{"formula": "MgLi2PbS4", "sg": "I-42m", "xc": "PBEsol+D3(BJ)", "volume [Å^3/atom]": 21.8}
{"formula": "Ruddlesden-Popper Ba2ZrO4", "xc": "HSE06", "E_form [eV per atom]": -3.25}
{"formula": "orthorhombic Cs2MgClI3", "sg": "Immm", "xc": "r2SCAN", "theoretical density [g/cm³]": 4.001, "⟨dNN⟩ [angstrom]": 3.080, "lattice parameter along the a axis [angstrom]": 5.108, "unit-cell parameter b [angstrom]": 5.941, "cell parameter along the c axis [angstrom]": 19.32, "average Mg-site bond length (2 nearest neighbors) [angstrom]": 2.554}
{"formula": "orthorhombic AuCdGa2", "sg": "Cmcm", "xc": "PET-OMat-S (machine-learned potential)", "volume [Å^3/atom]": 20.2}
{"formula": "t-ZrO2", "case": "+0.75% shear strain between [001] and [110]", "xc": "HSE06", "calculated lowest direct bandgap [eV]": 5.833, "strain energy [meV per atom]": 0.059, "σ_shear [GPa]": 0.226, "experiment": "ZrO2 (tetragonal, P42/nmc): smallest direct gap 5.87 eV (film, nanostructure, 5 nm layers in Al2O3 nanolaminate, Al2O3 absorption subtracted, optical transmission and reflection)"}
{"formula": "trigonal Cd2Zn2S3Se", "sg": "P3m1", "case": "on the lattice of Mg2Zn2S3Se", "xc": "HSE03", "calculated lowest direct bandgap [eV]": 2.329}
{"formula": "tetragonal MgMnPt2N", "sg": "P4/mmm", "xc": "LAK", "remark": "not the ground state", "DOS within ~0.2 eV of EF [states/eV per atom]": 0.299, "near-EF spin polarization [%]": -21.78, "maximum atom-resolved spin moment [μB]": 3.768}
{"formula": "tetragonal Sc2PtAl4Pb2", "sg": "I4/mmm", "xc": "SevenNet-0 (machine-learned potential)", "E_form [eV per atom]": -0.56}
{"formula": "trigonal BaSr2RuSb2O6", "sg": "P3m1", "case": "+2% biaxial strain in the (0001) plane", "xc": "PBEsol", "volume [Å^3/atom]": 16.1}
{"formula": "orthorhombic N", "sg": "Immm", "case": "at 4.5 GPa", "xc": "r2SCAN+D3(BJ)", "conduction-band effective mass [m_0]": 1.33}
{"formula": "monoclinic La3Al15Ge5O37", "sg": "Cc", "xc": "PBEsol", "remark": "doubtful: the cell isn't fully relaxed", "conduction-band effective mass [m_0]": 0.47}
{"formula": "cubic Pt7Ni", "sg": "Fm-3m", "xc": "LDA", "magnetic moment [μB per atom]": 0.19}
{"formula": "tetragonal Mg3Y4Ag", "sg": "P4/mmm", "xc": "PBEsol", "DOS within ~0.2 eV of EF [states/eV per atom]": 1.077}
{"formula": "monoclinic Ta9Ir", "sg": "C2/m", "case": "-1% uniaxial strain along [010]", "xc": "LDA", "DOS within ~0.2 eV of EF [states/eV per atom]": 0.938}
{"formula": "monoclinic CuGeS3", "sg": "P2_1/m", "xc": "vdW-DF-C09", "remark": "doubtful: it includes the strain energy of another functional's geometry", "E_form [eV per atom]": -0.30}
{"formula": "tetragonal Y2Ni3MnGe4", "sg": "P-4m2", "xc": "v2-sregTM", "calculated bandgap energy [eV]": 0.00}